When TiN on 2.8 nm HfO2 and 0.7 nm SiO2, oxygen plane with 3 vacant, contact plane with 4 vacant, second plane with 4 C is calculated with VASP (PBE), the threshold voltage Vth is 0.589 V, the log10 of the gate leakage current density is -10.4 A/cm², the channel charge Qch/q is 1.23 10¹²/cm² and the effective work function φ_eff is 4.81 eV. We ran our DFT code (r²SCAN) on TiC-gated stack of 2.1-nm-thick HfO2 on 0.5-nm-thick SiO2 with 1 O at the second atomic plane and with 3 of the O-plane sites and 4 of the contact-plane sites left empty and found that its threshold voltage Vth is 0.762 V, its log10 of the gate leakage current density is -7.58 A/cm² and its effective work function φ_eff is 4.96 eV.